Within binary-encounter-Bethe (BEB) theory on G0W0 levels//ωB97X-D3(BJ), gaseous HfCl(NH2)3 (name: triamidochlorohafnium) (remark: not checked against measurements) is found to have a σ<sub>max</sub> (total electron-impact ionization) of 16.9 Å² and an electron energy at the ionization cross section maximum of 72 eV. Within PBEsol ΔSCF on r2SCAN+rVV10 geometries, an O atom (bonded to 3 W of the surface; one of 2 alike) of reacted RuO4 (split into O2Ru (on W) and 2 × O (on W)) on W(110)-(2×1) with 0.5 ML of O in threefold hollow sites (coverage 0.88 per nm²) (remark: not checked against measurements; other products may be lower) is found to have an O 1s BE shift (after adding the work function of the surface without adsorbates, reference: O attached to Ru in RuO<sub>4</sub> vapor) of -3.79 eV. An O atom (bonded to 4 In; 3.60 Å from the defect) at interstitial H (charge -1; as H on metal; nearest metals In at 1.9 Å, In at 2.0 Å, Zn at 2.3 Å, Zn at 2.8 Å and In at 3.2 Å) in amorphous InGaZnO_x (In/Ga/Zn molar ratio 3/1/2) was studied in DFT (r2SCAN) (remark: not checked against measurements; a learned potential made the glass; usually not the lowest form at this charge; without the cell's charged background, about 0.2 eV higher per unit of positive charge; with the core hole its sign may differ), where its ΔE<sub>B</sub>(O 1s, initial state) with respect to the pristine-film O average equals 0.09 eV and its initial-state O 1s core-level shift (CLS) from the same atom's binding energy in the pristine structure equals -0.14 eV. The reaction B-O + H2 → B-H + H-O of one molecule with one B-O bond in amorphous Si<sub>30</sub>B<sub>8</sub>O<sub>72</sub> (borosilicate glass, 4 B : 15 Si) (at one 1.38 Å bond picked for a low product, with the attacked B bonded to 3 O, and the leaving O to 2 B at an angle of 130° to the bond) was studied in r2SCAN+rVV10 (remark: the glass is a bond-switching model), where its zero-point contribution to the precursor-state energy (referenced to the gas-phase molecule and pristine glass) equals 0.02 eV, its zero-point energy (ZPE) contribution to the transition state energy, referenced to the isolated molecule and the empty glass equals 0.12 eV and its ZPE correction to the reaction energy (from the gas-phase molecule and pristine glass) equals 0.27 eV. One H2 molecule in ZrSiO<sub>4</sub> (amorphous) (at one cell's bottleneck, in a ring of 5 Zr, 4 Si and 9 O atoms, centred 2.04 Å from the nearest atom of the undisturbed glass, closest contact H to O 2.17 Å) was studied in r2SCAN on r2SCAN+rVV10 geometries (remark: not checked against measurements; a learned potential made the glass), where its gas permeation barrier, taken as the maximum insertion energy along the easiest path through the glass with respect to the free gas equals 0.78 eV and its energy barrier for diffusion along the easiest path through the glass (highest point minus lowest-energy site) equals 0.76 eV. Within ωB97M-V/SMD//B3LYP-D4, the first transition state in the aqueous cleavage of the Si-H bond of Si(SiH3)3-H (a cluster model of silicon) by water (4 further explicit waters, in pure water, associative path; at this point: Si-O forms and 2 H transfers) is found to have a Si-H Wiberg bond order (bond to the leaving group) of 0.89, an IAO partial charge of the central Si of 0.34 e, a q<sub>IAO</sub>(leaving H) of -0.15 e and a bond order (Wiberg) of the nascent Si–O bond of 0.34. the aqueous reaction TiF<sub>3</sub>-OSi(OH)<sub>3</sub> + HF (Ti–O cleavage, Ti silicate cluster model) (3 further explicit waters, etchant at 1 mol/L, a path on which the metal first binds the new group) was studied in ωB97M-V/C-PCM//B3LYP-D4 (remark: this method missed its lab check; the metal has fewer neighbors than in many solids, so may react far more easily than its film; the metal may hold too few waters; ωB97M-V's barriers on metals are below measured ones; forms with a further bridge, which can be much lower, were left out), where its Gibbs free energy of activation ΔG‡ at 25 °C for the greatest climb from the reactants or any previously reached minimum equals 46.4 kJ mol⁻¹ and its log10 of the Eyring rate constant per bond (s⁻¹) at 25 °C and 1 M etchant equals 4.7. An O atom (bonded to 3 Ga; to 1 In and 2 Ga without the defect; 3.75 Å from the defect) at interstitial H (charge -1; as a hydroxyl; nearest metals Ga at 2.3 Å, Zn at 2.4 Å, In at 2.9 Å, Zn at 3.1 Å and In at 3.3 Å) in amorphous InGaZnO_x (In/Ga/Zn molar ratio 2/1/2) was studied in HSE06 on r2SCAN geometries (remark: such values missed their lab check; a learned potential made the glass; the structure isn't a minimum in HSE06; metals trap two of the electrons, and in HSE06 such forms are almost never as stable as charge +1; includes a lasting rearrangement of the glass), where its oxygen-17 quadrupolar coupling C_Q equals 6.49 MHz. the reaction Mo(CH2CHCH2)Cp(CO)2* → Mo(cyclo[CCHCHCHCH])(CH2CHCH2)(CO)2* + H* on Mo(321) precovered with 10.8 NH per nm² (1.67 nm² cell) was studied in harmonic transition-state theory on RPBE//rev-vdW-DF2 (remark: an adsorbed state may be short-lived; it may split as it lands; the barrier may be far too high, as the top wasn't joined to the reactant; no saddle, as the path falls straight to the products; may be too fast, as any rise to the separated fragments isn't counted; the reactant is unbound in this method, so this means little), where its log10(k<sub>f</sub>/s⁻¹) at 200 °C equals -5.6, its log10(k<sub>f</sub>/s⁻¹) at 300 °C equals -2.7 and its log10(k<sub>f</sub>/s⁻¹) at 400 °C equals -0.6. Pt on Si's site next to S on Si's site in diamond cubic Si (Fd-3m) (charge 0, spin 1, about C3v symmetry, nucleus: Pt with 3 Si at 2.32 to 2.33 Å and 1 S at 2.42 Å, part of the defect and with the most spin) was studied in DD-PBE0 on HSE06 geometries (remark: the ground state is unsure; sensitive to the k-mesh), where its integrated spin magnetization in the atom's Voronoi volume equals 0.443 electrons. Interstitial Br (Br<sub>i</sub>) diffusion in palladium (Pd) (Fm-3m) was studied in PBEsol on rescaled r2SCAN geometries (remark: not checked against measurements; run without spin, though r2SCAN would give the crystal moments; the small cell strains the interstitial, raising its energy; the small cell strains the saddle, raising its energy; the barrier differs much at the rougher settings that chose the path), where its migration barrier for 3D diffusion without ZPE correction equals 0.56 eV and its 3D diffusion barrier with r2SCAN zero-point correction equals 0.55 eV. The Zr-O pair (Zr<sub>Ga</sub>–O<sub>i</sub>) in monoclinic gallium(III) oxide (charge 0, spin 1/2, on the Ga site with 6 O at a mean 2.00 Å, about C1 symmetry, nucleus: O with 3 Ga at 1.84 to 1.94 Å, 2.19 Å from the atom with the most spin) was studied in hybrid DFT (HSE06) (remark: this charge is never the stable one), where its a<sub>iso</sub>(¹⁷O) equals -45.5 MHz, its ¹⁷O dipolar hyperfine coupling T (A∥ = a<sub>iso</sub> + 2T) equals -22.7 MHz, its electric quadrupole interaction constant eQV_zz/h of O-17 equals 4.62 MHz, its asymmetry parameter η equals 0.41, its integrated spin magnetization in the atom's Voronoi volume equals 0.125 electrons and its atomic s spin population ρ<sub>s</sub> (PAW sphere) equals 0.006 electrons. Within PBEsol ΔSCF on r2SCAN+rVV10 geometries, a W atom (in F5W; bonded to 5 F, and to 2 N of the surface) of reacted WF6 (split into F5H2NW (with NH2 from the slab, on N) and F (on Al)) on (NH<sub>2</sub> + H)/AlN(10-10) (one Al-NH<sub>2</sub> bond per top Al, one N-H bond per top N) (coverage 1.08 per nm²) (remark: not checked against measurements; other products may be lower; less sure, as electrons probably drifted into a level that the hole pulls down; less sure for a transition metal in a compound) is found to have a W 4f7/2 binding energy shift relative to W bonded to 6 F in gas-phase WF<sub>6</sub> of -4.93 eV. An O atom (bonded to 1 Ga and 2 Zn; 3.69 Å from the defect) at an O vacancy (charge +2; the missing O was bonded to 2 Ga and 2 Zn; nearest metals Zn at 2.1 Å, Ga at 2.2 Å, Ga at 2.5 Å, Zn at 2.6 Å and Zn at 3.1 Å) in a-GaZnO (Ga:Zn = 1:2) was studied in DFT (r2SCAN) (remark: such values missed their lab check; a learned potential made the glass; includes a lasting rearrangement of the glass), where its oxygen-17 quadrupolar coupling C_Q equals 5.01 MHz and its electric field gradient asymmetry parameter equals 0.38. Within r2SCAN+rVV10, the etch step (*O)3Si(OCH3) + HF(g) → (*O)3SiF + CH3OH(g) (HF replacing OCH3) on α-cristobalite SiO<sub>2</sub>(101) with 4.9 OCH<sub>3</sub> per 100 Å² (1.63 nm² cell) is found to have a newly formed Si–F bond distance in the product state of 1.58 Å. Within ωB97M-V/C-PCM//B3LYP-D4, the aqueous cleavage of the Si-H bond of SiH(SiH3)2-H (a cluster model of silicon) by HF (6 further explicit waters, etchant at 1 mol/L, associative path) (remark: this method missed its lab check) is found to have a Gibbs free energy of activation ΔG‡ at 25 °C for the greatest climb from the reactants or any previously reached minimum of 92.2 kJ mol⁻¹ and a log10 of the Eyring rate constant per bond (s⁻¹) at 25 °C and 1 M etchant of -3.4.